Simulation summary

Task: estimate the rev-vdW-DF2 result for the dissociation of adsorbed C6H6 into adsorbed cyclo[CCHCHCHCHCH] and adsorbed H on Ru(10-11).
Answer: C-H separation at the saddle point for the dissociating bond 1.63 Å, modulus of the imaginary harmonic frequency of the transition structure on a rigid slab 882 cm⁻¹, net atomic Bader charges summed over the adsorbate in the transition state -0.64 e and ZPE correction to Ea,fwd -0.15 eV